At the GGA-PBEsol level, RuIrCo [P3m1] (-0.75% (0001) biaxial strain) shows a unit cell dimension a of 2.623 angstrom, a lattice constant c of 6.345 angstrom, a crystallographic density Dx of 15.46 g/cm^3, an average nearest-neighbour interatomic distance of 2.552 angstrom, a shortest Ir–neighbor distance in the first coordination shell of 2.590 angstrom and a maximum first-shell bond length around iridium of 2.683 angstrom.
At the PBEsol+D3 level, B3 AlAs (+2.25% (001) biaxial strain) shows a computed min. direct gap of 1.691 eV. In experiments on unstrained AlAs (zincblende, F-43m), the smallest direct gap is 2.95 eV (300 K).
At the GGA-PBEsol level, CaAgO2 [Cmme] (-1.2% [001] uniaxial strain) shows a maximum first-shell bond length around silver of 2.265 angstrom and a mean transverse strain ε_trans of 0.312 %.
At the GGA-PBE level, Al3P2Sb [P3m1] (on the lattice of Ga3P2Sb) shows an average nearest-neighbour interatomic distance of 2.430 angstrom and an average nearest-neighbor distance at the 4-coordinate Al site of 2.492 angstrom.